| Formula | System | Method | Remark | Result |
|---|---|---|---|---|
| free-standing (101) slab of polar orthorhombic (Pca21) HfO2 with 8 cation layers | polar along c, peroxide formed by adding 1 O to each face of the 36 Å² cell | HSE06 on r2SCAN+rVV10 geometries | not checked against measurements; it may have no barrier to the lower form; only metastable; the k-mesh can miss a band edge | IP of the P+ surface 5.49 eV; ionisation potential at the negatively polarised face 7.78 eV; χ (P⁺ surface) 2.19 eV; electron affinity χ of the negatively poled surface 4.48 eV; computed band gap (counting any surface states) 3.30 eV |
| unsupported (011) nanosheet comprising 10 cationic layers of m-ZrO2 (P21/c) | bare surfaces | r2SCAN+rVV10 | the same calculation in HSE06 missed its lab check; the k-mesh can miss a band edge | ionisation energy I from bulk Ev (mean of top and bottom faces) 6.28 eV |
| free-standing (010) slab of polar orthorhombic (Pca21) Hf0.5Zr0.5O2 with 2 cation layers | c as the polar axis, Hf layers alternating with Zr layers, each surface carrying 2 adsorbed H2O per 27 Å² | r2SCAN+rVV10 | not checked against measurements; sensitive to the arrangement of H; the k-mesh can miss a band edge | ionisation potential averaged over the two faces 7.15 eV; depth of the conduction band minimum below the vacuum level, averaged over both faces 2.06 eV; computed band gap (counting any surface states) 5.09 eV |